DFT results

Formula; Space group; System; Functional; Remark; Result
β-Ga2O3; C2/m; W on Ga's site, on the Ga site with 6 O neighbours at a mean 2.00 Å, net spin 1 μB at charge +2 and 2 μB at charge +1; HSE06 hybrid DFT; -; "(1+/2+) thermodynamic transition level above the valence band edge 2.99 eV; (1+/2+) thermodynamic transition level below the conduction band edge 1.22 eV"
amorphous indium gallium oxide with an atomic In:Ga ratio of 3:1; -; "In atom (with a share of the trapped electrons; neighbours O at 2.11, 2.13, 2.23, 2.31 and 2.38 Å; nearest metal Ga at 2.78 Å; 1.95 Å from the defect) at an O vacancy (charge 0; the missing O was bonded to 2 In and 1 Ga; nearest metals Ga at 1.6 Å, In at 2.0 Å, In at 2.6 Å, In at 2.9 Å and In at 3.7 Å)"; r2SCAN meta-GGA; "such values missed their lab check, which had only other elements; a learned potential made the glass"; "¹¹⁵In NMR quadrupolar coupling parameter C_Q 260 MHz; asymmetry η_Q of the quadrupole coupling tensor 0.57"
unsupported (110) nanosheet comprising 6 cationic layers of t-ZrO2 (P42/nmc); -; Miller indices referred to a 3.6 × 3.6 × 5.2 Å cell, under -1.5% biaxial strain, clean surfaces; r2SCAN+rVV10; "not checked against measurements; it may have no barrier to the lower form; only metastable"; "surface formation energy (mean of both faces, relative to the equally strained crystal) 2.04 J m⁻²; E_rel (ref. bulk m-phase, P21/c, at zero strain) 627.2 meV per cation; relative energy (vs. this slab's lowest-energy structure found) 119 meV per cation; magnitude of the vacuum-level offset between the two faces 0.01 eV"
a Si dangling bond (backed by three Si) near the interface of La-doped HfO2/SiO2 on Si(001); -; 0.7 Å into the Si from interface 1, the upper (001) face of Si against SiO2; HSE06 hybrid DFT; one site in one model; "net spin magnetic moment in charge state +1 0.00 Bohr magnetons; nearest-neighbour distance of the Si atom (Si–Si), q = +1 2.283 Å; Q(Si) from IAO analysis, charge state +1 0.24 e"
Cu; Fm-3m; W solute atom at the (100) surface, W adsorbed on the terrace of unreconstructed stepped (9 -1 1), with 11.4 Å terraces and step edges parallel to [011], one adatom every 7.6 Å along the step direction; r2SCAN+rVV10 on rescaled PBEsol geometries; relaxed with another moment than this method's; W site moment, m(W) 2.4 Bohr magnetons
a-In–Ga–Zn–O with cation ratio In:Ga:Zn = 4:2:3; -; "O atom (bonded to 3 In and 1 Zn; 3.19 Å from the defect) at an O vacancy holding two H (charge +2; as one H on metal and a hydroxyl; the missing O was bonded to 3 In; nearest metals In at 2.1 Å, In at 2.5 Å, Zn at 2.8 Å, In at 2.9 Å and Zn at 3.4 Å)"; HSE06 on r2SCAN geometries; "such values missed their lab check; a learned potential made the glass"; ¹⁷O NMR quadrupolar coupling parameter C_Q -1.32 MHz
β-ZrF4(100) surface; -; reaction ZrI2* + 2 F* → Zr vacancy + ZrF2I2(g) at a top Zr atom (originally bonded to 6 F), 1.54 nm² surface cell; r2SCAN+rVV10; not checked against measurements; etch product desorption energy 3.29 eV
GeF2Cl + H⁻ channel of DEA to gaseous GeHF2Cl; -; -; CCSD(T)//ωB97X-D3(BJ); not checked against measurements; thermochemical threshold at 0 K 2.88 eV